rev-vdW-DF2//r²SCAN+rVV10 predicts that AlMe2(OiPr) adsorbed on α-cristobalite SiO2(101) with 4.9 Si-CH3 per nm² (coverage 0.61 per nm², intact) (remark: not checked against measurements; counts from the monomer, though the vapour can be largely dimers) has an E_slab+ads − E_slab − E_ads,free of -0.44 eV.
rev-vdW-DF2 gives NH adsorbed on the clean Mo(110) surface (coverage 0.89 per nm², intact) (remark: the same calculation in r2SCAN+rVV10 missed its lab check) an E_slab+ads − E_slab − E_ads,free of -6.04 eV.
rev-vdW-DF2//r²SCAN+rVV10 predicts that CH₄ on an aminated monoclinic HfO₂(001) slab with 3.8 bridging NH₂ and 3.8 bridging OH per nm² (coverage 0.95 per nm², intact) (remark: not checked against measurements; the surface is metastable, as it has a lower form) has an E_slab+ads − E_slab − E_ads,free of -0.17 eV.
rev-vdW-DF2//r²SCAN+rVV10 gives trisilylamine adsorbed on Si(100)-(2×1), with one H on each dimer atom (coverage 0.85 per nm², intact) (remark: not checked against measurements) an E_slab+ads − E_slab − E_ads,free of -0.44 eV.
rev-vdW-DF2 predicts that SF₄ over Ir(111) partly covered by a (2×2) O adlayer of one-quarter monolayer in fcc threefold hollows (coverage 0.98 per nm², intact) (remark: not checked against measurements; at best metastable, as a reacted form is lower in r2SCAN+rVV10) has an E_slab+ads − E_slab − E_ads,free of -0.38 eV.
rev-vdW-DF2//r²SCAN+rVV10 gives C2H4 adsorbed on hydroxylated monoclinic ZrO2(-111), with 4.5 bridging OH per nm² (coverage 0.75 per nm², intact) (remark: not checked against measurements) an E_slab+ads − E_slab − E_ads,free of -0.45 eV.
r²SCAN+rVV10 gives Me3Ga adsorbed on adsorbate-free Ru(0001) (coverage 0.99 per nm², intact) (remark: this method missed its lab check; at best metastable, as a reacted form is lower in r2SCAN+rVV10) an E_slab+ads − E_slab − E_ads,free of -1.88 eV.
RPBE-D3//r²SCAN+rVV10 predicts that (1,5-cyclooctadiene)dimethylplatinum adsorbed on hydroxylated α-Al2O3(0001), with 15.3 bridging OH per nm² (coverage 0.73 per nm², intact) (remark: not checked against measurements) has an E_slab+ads − E_slab − E_ads,free of -0.99 eV.